First-principles data

Crystal; System; Method; Remark; ΔE vs. the undeformed cell [meV/atom]; Direction-averaged in-plane stress σip (positive for tension) [GPa]
herzenbergite (tin(II) sulfide); biaxial ε∥ = -1.2%, (010) plane; DFT-PBEsol; doubtful: it relaxed to a cell whose proportions differ from the given one's by over 8%; 1.391; -0.818